Simulation summary

Formula  Symmetry  Method  Remark  net spin moment [μB per atom]
LiGaH4  I-42m  PBEsol  -  0.00
Cs2NiH6  #164  r2SCAN+rVV10  -  0.00
Hg3O(BF4)F3  #143  r2SCAN+rVV10  -  0.00
LiMgPdAl  #216  r2SCAN  -  0.00
lutetium oxysulfide (Lu2O2S)  #164  rev-vdW-DF2  -  0.00
NaSnP  #160  r2SCAN  -  0.00
Nb5Sb2Te2  C2/m  r2SCAN  -  0.00
MgZn2-type ZrRu2  -  r2SCAN  -  0.00
Ho2BeO3(CO3)  #155  r2SCAN  4f moments left out  0.00
antimony(III) telluride (Sb2Te3)  #164  r2SCAN+rVV10  -  0.00
HCl  P63/mcm  r2SCAN+rVV10  -  0.00
IrBe3  #139  r2SCAN  -  0.00
LiTbPt2  #225  PBEsol  4f moments left out  0.00
Ca2BiO2Br3  #63  PBE+D3  -  0.00
KTlBi2S4  #74  r2SCAN+rVV10  -  0.00
bismuth chloride (BiCl3)  #63  optB86b-vdW  -  0.00
BaMg4Hg5  #166  r2SCAN+rVV10  -  0.00
Sr(PF6)Cl  P4/nmm  r2SCAN  -  0.00
TlRhO3  R3c  r2SCAN  -  0.00
CsNbWO6  #9  HSE06  -  0.00
xenotime-type lutetium phosphate  -  r2SCAN+D4  -  0.00
BaAuSn3  #107  r2SCAN  -  0.00
Sc4N3H  Pm-3m  r2SCAN  -  0.00
LiNdSb2  P4/nmm  r2SCAN+rVV10  4f moments left out  0.00